| Formula | Space group | System | Functional | Remark | V/N [Å³/atom] |
|---|---|---|---|---|---|
| InMg2SbO6 | R3, No. 146 | under uniaxial strain of +2% in the [0001] direction | HSE06 | - | 11.3 |
| Al3Ru4Mo | Cmmm, No. 65 | Cmmm-type order, 42% pairs of dissimilar atoms | GGA-PBEsol | doubtful: it relaxed to a cell whose proportions differ from the given one's by over 8% | 13.5 |
| WCa2SeO8 | P2/c, No. 13 | under uniaxial strain of +2.25% in the [100] direction | HSE06 | - | 13.0 |
| KIrS2 | R-3m | - | HSE06 | - | 19.9 |